Ag_i in orthorhombic CdCu2Se4Si [Pmn21] was studied in a hydrogen-like model (on r2SCAN's band mass) (remark: a hydrogen-like estimate), where its donor ionisation energy (EC − ED) equals 0.02 eV and its depth ΔE of the deepest defect level from the closer of Ec and Ev equals 0.02 eV. C_i in tetragonal Ca3O8Ta2 [I41/a] was studied in r2SCAN, against HSE06's band edges, where its donor ionisation energy (EC − ED) equals 2.19 eV and its depth ΔE of the deepest defect level from the closer of Ec and Ev equals 2.72 eV. Cu_Ca in K2NiF4-type dicalcium germanate [I4/mmm] was studied in r2SCAN, against HSE06's band edges, where its donor ionisation energy (EC − ED) equals 3.96 eV, its depth ΔE of the deepest defect level from the closer of Ec and Ev equals 2.37 eV and its Cu acceptor ionization energy equals 2.37 eV. Al_i in cubic YGG (Y3Ga5O12) [Ia-3d] was studied in a hydrogen-like model (on r2SCAN's band mass) (remark: a hydrogen-like estimate), where its donor ionisation energy (EC − ED) equals 0.03 eV.